At the r2SCAN+rVV10 level, the reaction EtI → I* + C2H5* (EtI = iodoethane) on clean (100)-oriented TiN surface (slab cell with a surface area of 1.16 nm²) (remark: not checked against measurements) shows a reaction energy (from the separated reactants to the adsorbed products) of -2.24 eV. At the RPBE//r2SCAN+rVV10 level, the reaction MoOCl4 → MoCl4* + O* on bare Ru(0001) (1.01 nm² cell) (remark: not checked against measurements) shows a reaction energy (from the separated reactants to the adsorbed products, with the surface annealed) of -2.14 eV. According to r2SCAN+rVV10, the reaction Ru(tmm)(CO)3 → RuC7H6O3* (in which its C bonds to the surface's O; Ru(tmm)(CO)3 = tricarbonyl(trimethylenemethane)ruthenium) on clean amorphous Al2O3 (slab cell with a surface area of 1.11 nm²) (remark: not checked against measurements; one patch of a glass that a learned potential made) has a reaction energy (from the separated reactants to the adsorbed products) of -1.21 eV. At the rev-vdW-DF2//r2SCAN+rVV10 level, the reaction [C6H6N]H* + Ru(EtCp)2 → [C6H6N]Ru(EtCp)* + EtCpH (Ru(EtCp)2 = bis(ethylcyclopentadienyl)ruthenium) at a full inhibitor layer of aniline (bound by aniline → aniline*; 3.3 per nm²) on a-HfO2 with 6.7 F/nm² (slab cell with a surface area of 1.19 nm²) (remark: not checked against measurements; a spectator ligand has slipped on or left its metal; one patch of a glass that a learned potential made; the slab has a lower form) shows a reaction energy (from the separated reactants to the adsorbed products) of 2.78 eV. According to ωB97M-V//r2SCAN+rVV10, the reaction RuCpEt(CO)2 → Ru(C5H5)Et(CO)* + CO (RuCpEt(CO)2 = dicarbonyl(cyclopentadienyl)(ethyl)ruthenium) at a full inhibitor layer of bis(dimethylamino)dimethylsilane (bound by SiMe2(NMe2)2 + H* → SiC4H12N* + C2H7N; 2.1 per nm²) on a-SiO2 with a surface OH coverage of 4.1 per nm² (slab cell with a surface area of 1.45 nm²) (remark: not checked against measurements; one patch of a glass that a learned potential made; the slab has a lower form) has a reaction energy (from the separated reactants to the adsorbed products) of 1.36 eV and a reaction energy (from the separated reactants to the separated products) of 1.51 eV. According to r2SCAN+rVV10, the reaction Ru(EtCp)* + H2 → RuH* + EtCpH on β-Si3N4(0001) with 6.0 OH and 6.0 NH per nm², carrying the product of O-H* + Ru(EtCp)(dmpd) → O-Ru(EtCp)* + Hdmpd (slab cell with a surface area of 1.50 nm²) (remark: not checked against measurements; a structure isn't fully relaxed; the reference surface relaxed to a lower form; the slab has a lower form) has a reaction energy (from the separated reactants to the separated products) of 3.66 eV and a desorption energy of the gaseous product of 3.56 eV. At the r2SCAN+rVV10 level, the reaction N-H* + HfCl4 → N-HfCl3* + HCl on Si(100)-(2×1):NH2,H (one pair per dimer, NH2 confined to one side of the dimer row) (slab cell with a surface area of 1.18 nm²) (remark: not checked against measurements) shows a reaction energy (from the separated reactants to the separated products) of 0.48 eV. According to r2SCAN+rVV10, the reaction [C5H5N]* + Ru(tmm)(CO)3 → [C5H5N]Ru(tmm)(CO)2* + CO (Ru(tmm)(CO)3 = tricarbonyl(trimethylenemethane)ruthenium) at a full inhibitor layer of pyridine (bound by pyridine → C5H4N* + H*; 2.0 per nm²) on Mo native oxide, modeled as a-MoO3 with 4.1 OH/nm² (slab cell with a surface area of 1.46 nm²) (remark: not checked against measurements; one patch of a glass that a learned potential made) has a reaction energy (from the separated reactants to the separated products) of 1.43 eV.